{"formula": "Al3C5Zr3", "sg": "P63/mmc", "case": "r2SCAN structure", "xc": "DFT-HSE06", "product ρλ of resistivity and mean free path (constant mean free path, along a) [×10⁻¹⁶ Ω m²]": 22.5, "product ρλ of resistivity and mean free path (constant mean free path, along c) [×10⁻¹⁶ Ω m²]": 1680, "product ρλ of resistivity and mean free path (constant mean free path, from the conductivity's mean over directions) [×10⁻¹⁶ Ω m²]": 33.6}
{"formula": "bond scission in a free C3F3 molecule to form CF2C and CF", "case": "parent molecule: trifluoropropargyl radical", "xc": "ωB97M-V//ωB97X-D3(BJ)", "remark": "not checked against measurements", "bond dissociation energy at 0 K [eV]": 5.18}
{"formula": "amorphous In-Ga-Zn-O (In:Ga:Zn = 2:1:1)", "case": "Zn atom (bonded to 3 O; 3.40 Å from the defect) at an O vacancy holding one H (charge -1; as H on metal; the missing O was bonded to 3 In and 1 Zn; nearest metals Zn at 1.9 Å, In at 2.2 Å, In at 2.2 Å, In at 2.8 Å and Zn at 3.5 Å)", "xc": "DFT-r2SCAN", "remark": "such values missed their lab check; a learned potential made the glass; it may ionize in a larger cell; metals trap two of the electrons, and in HSE06 such forms are almost never as stable as charge +1", "quadrupole coupling C_Q of ⁶⁷Zn [MHz]": 56.9, "field-gradient asymmetry η": 0.51}
{"formula": "the aqueous cleavage of the Si-Cl bond of Si(SiH3)3-Cl (a cluster model of silicon after a halogen's etch) by water (helped by HF)", "case": "3 further explicit waters, etchant at 1 mol/L, associative path", "xc": "DLPNO-CCSD(T)/CBS//B3LYP-D4 plus ωB97M-V/SMD solvation", "remark": "this method missed its lab check", "Gibbs energy of the reactant complex relative to the separated reactants (25 °C) [kJ/mol]": 34.8, "Gibbs energy of the intermediate relative to the separated reactants (adduct, 25 °C) [kJ/mol]": 40.5, "Gibbs energy of the second transition state relative to the separated reactants (Si-Cl breaks and H transfer, 25 °C) [kJ/mol]": 47.9, "Gibbs energy of the product complex relative to the separated reactants (25 °C) [kJ/mol]": 32.8}
{"formula": "4H-CSi", "sg": "P63mc", "case": "B_Si-C_i associate, 4H polytype, charge -1, Cs symmetry, local vibrational mode: the highest of 3, shared by the defect's B and C", "xc": "RPBE at r2SCAN's lattice", "harmonic wavenumber [cm-1]": 1283}
{"formula": "wurtzite CoO(0001) with 5.7 bridging OH per nm² (a model of native cobalt oxide)", "case": "reaction O-H* + MoOF4 → O-MoF4(OH)*, 1.40 nm² cell", "xc": "HSE06-D3(BJ)//r2SCAN+rVV10", "remark": "r2SCAN+rVV10 missed its lab check on barriers; a higher saddle may lie on the way; other bonds change too", "transition-state energy (relative to the separated reactants) [eV]": -1.15}
{"formula": "reaction Ru(PhEt)(chd)* + O* → Ru(cyclo[CH2CHCHCHCHCH])(PhEt)* + OH* on Ru(0001) precovered with 5.0 O per nm²", "case": "1.59 nm² cell, PhEt: ethylbenzene, chd: 1,3-cyclohexadiene", "xc": "optB88-vdW//rev-vdW-DF2", "remark": "the same calculation in rev-vdW-DF2 missed its lab check on clean surfaces' barriers; the clean surface's cell may differ in width", "energy of the transition state less that on the clean surface, both relative to the gas [eV]": 0.66}
{"formula": "Al_Mo in free-standing monolayer 2H-MoTe2", "xc": "DFT-HSE06", "remark": "a lower bound, as the guest's own compounds aren't counted; not checked against measurements", "formation energy when neutral (Mo-rich, with Al from fcc Al) [eV]": 2.24, "formation energy when neutral (Te-rich, with Al from fcc Al) [eV]": 1.24}
{"formula": "short-circuited metal-ferroelectric-metal capacitor of P4mm PbTiO3(001) with SrO-terminated SrRuO3(001) as the metal", "case": "17 cation planes thick, ending in TiO2, cubic perovskite SrRuO3 strained to fit the film, abrupt single-domain model, planes counted from the interface that the polarization points away from", "xc": "r2SCAN+rVV10", "remark": "not checked against measurements", "mean cation Bader charge in cation plane 13 [e]": 2.32, "mean cation Bader charge in cation plane 14 [e]": 1.44, "mean cation Bader charge in cation plane 15 [e]": 2.32, "mean cation Bader charge in cation plane 16 [e]": 1.43, "mean cation Bader charge in cation plane 17 [e]": 2.29}
{"formula": "Ag at the bcc Mo Σ5 (210)[001] symmetric tilt GB", "case": "substituting on the most compressed Mo site, one solute atom per 0.89 nm²", "xc": "DFT-r2SCAN", "remark": "this method missed its lab check", "segregation energy from a substitutional site in bulk Mo (negative if bound) [eV]": -0.52}
{"formula": "C_N at the 180° (10-10) domain wall in wurtzite AlN", "case": "the zigzag inversion boundary IDB*, at +4% biaxial strain across the polar axis, charge -1, one defect per 94 Å² of wall, wall moving held flat", "xc": "PBEsol on r2SCAN+rVV10 geometries", "remark": "not checked against measurements; uncorrected for its images' field, which can attract the wall", "barrier for the wall to step through the defect (easier direction) [eV]": 1.651, "barrier for the wall to step through the defect (harder direction) [eV]": 1.678, "highest overall climb for the wall to pass the defect (easier direction) [eV]": 1.824, "highest overall climb for the wall to pass the defect (harder direction) [eV]": 1.852}
{"formula": "reactant complex of the gas-phase protolysis Rh(C2H4)2Cp + HCl → Rh(C2H4)2Cl + CpH", "case": "singlet", "xc": "ωB97X-D3(BJ)", "Rh-C distance (bond that the reaction breaks) [Å]": 2.21, "Rh-C Mayer bond order (bond that the reaction breaks)": 1.91, "H-Cl distance (bond that the reaction breaks) [Å]": 1.30, "H-Cl Mayer bond order (bond that the reaction breaks)": 0.89, "Rh-Cl distance (bond that the reaction forms) [Å]": 3.77, "Rh-Cl Mayer bond order (bond that the reaction forms)": 0.05}